the calcium gold gallium germanide CaAu<sub>2</sub>GaGe [I4mm] was studied in optB86b-vdW, where its near-Fermi-level density of states (DOS, window half-width ≈ 0.2 eV) equals 0.401 states/eV per atom. Within r2SCAN+rVV10, Nb2S [P4/nmm] is found to have a near-Fermi-level density of states (DOS, window half-width ≈ 0.2 eV) of 0.618 states/eV per atom. Within DFT (r2SCAN), Nb<sub>2</sub>Cr intermetallic [I4/mcm] is found to have a near-Fermi-level density of states (DOS, window half-width ≈ 0.2 eV) of 1.162 states/eV per atom. the barium silver gold antimonide Ba<sub>2</sub>AgAu<sub>4</sub>Sb<sub>3</sub> [P-4m2] was studied in DFT (LDA), where its near-Fermi-level density of states (DOS, window half-width ≈ 0.2 eV) equals 0.288 states/eV per atom. ScTi<sub>5</sub> intermetallic [P-62m] was studied in hybrid DFT (HSE06), where its near-Fermi-level density of states (DOS, window half-width ≈ 0.2 eV) equals 0.543 states/eV per atom, its Hill-averaged shear modulus G<sub>H</sub> equals 63.63 GPa, its isotropic Young's modulus in the Voigt–Reuss–Hill (VRH) scheme equals 160.0 GPa, its elastic tensor component C<sub>11</sub> equals 195.4 GPa, its elastic tensor component C<sub>12</sub> equals 71.75 GPa and its elastic tensor component C<sub>13</sub> equals 69.27 GPa. Ta3Cu2 [I4/mmm] was studied in HSE12s, where its near-Fermi-level density of states (DOS, window half-width ≈ 0.2 eV) equals 0.454 states/eV per atom. Hf4CuGaC2 [P-6m2] was studied in DFT (PBEsol), where its near-Fermi-level density of states (DOS, window half-width ≈ 0.2 eV) equals 0.495 states/eV per atom, its Hill-averaged shear modulus G<sub>H</sub> equals 41.81 GPa, its isotropic Young's modulus in the Voigt–Reuss–Hill (VRH) scheme equals 114.8 GPa, its elastic tensor component C<sub>11</sub> equals 295.1 GPa, its elastic tensor component C<sub>12</sub> equals 88.34 GPa and its elastic tensor component C<sub>13</sub> equals 92.34 GPa. Within OFR2, AlHfZn [I4mm] is found to have a near-Fermi-level density of states (DOS, window half-width ≈ 0.2 eV) of 0.514 states/eV per atom and an average Fermi velocity of 5.137 10⁵ m/s.